DFT results

Q: What does DFT-r2SCAN give for CsScO2 in P21/c?
A: The net magnetic moment is 0.00 μB per atom.

Task: estimate the DFT-PBE result for protactinium arsenide (PaAs) in Fm3̄m.
Answer: net magnetic moment 0.00 μB per atom

Task: estimate the DFT-r2SCAN result for Ta₄NbC₄H in I4/m.
Answer: net magnetic moment 0.00 μB per atom

Q: What does DFT-r2SCAN give for SiBS₃ in P3̄?
A: The net magnetic moment is 0.00 μB per atom.

Task: estimate the DFT-r2SCAN result for Mg4Rh4Pd3P6 in Pm-3n.
Answer: net magnetic moment 0.00 μB per atom

Task: estimate the r2SCAN+rVV10 result for KSiN₂H in Pca2₁.
Answer: net magnetic moment 0.00 μB per atom

Q: What does DFT-PBE give for antimony trisulfide in P3̄m1?
A: The net magnetic moment is 0.00 μB per atom.

Task: estimate the DFT-PBE result for SrPt2Ge2 in I4/mmm.
Answer: net magnetic moment 0.00 μB per atom